Calculated properties

According to rev-vdW-DF2, HfPtS4 (space group P3m1) has a bulk elastic modulus of 42 GPa.